{"compound": "sulvanite-type Cu3TaTe4(100)", "system": "outermost layer half a layer of Cu, subsurface 2 Te", "method": "r²SCAN+rVV10", "surface formation energy [J m-2]": 0.55}